crystal & system & method & remark & Hirshfeld charge on the Ni in the first product [e] \\
\hline
Ni(tmeda)Cl$_2$ + O → Ni(CH$_3$N(CH$_2$)CH$_2$CH$_2$N(CH$_3$)CH$_3$)Cl$_2$ + OH in the gas phase & tmeda: tetramethylethylenediamine & ωB97X-D3(BJ) & spin-contaminated & 0.20 \\